SnIn₂Au₆ (space group C2/m) / r²SCAN / ρ_calc 14.1 g/cm3
Mn3VSb2(PO4)6 (space group R3) / r2SCAN+U / ρ_calc 3.65 g/cm3